orthorhombic ZrSi2 (space group Cmcm), interstitial Nb (Nb_i) diffusion, lattice parameters ordered b > a > c by PBEsol on r2SCAN geometries (remark: not checked against measurements) => migration energy along [100] 1.71 eV, migration barrier within the (010) plane 1.82 eV, upper-bound activation energy for migration in three dimensions 4.35 eV, formation energy of the highest transition state for Nb migration, referenced to bulk Nb 4.45 eV
cubic ZrC (space group Fm-3m), Ir diffusion via vacancies, on the Zr sublattice, in a pair with one Zr vacancy by r2SCAN (remark: not checked against measurements; a lower path may be missing; activation energies built on it missed their lab check) => barrier to long-range 3D migration 5.27 eV, peak energy of the highest impurity–vacancy exchange step, measured from the most strongly bound impurity–vacancy pair 5.05 eV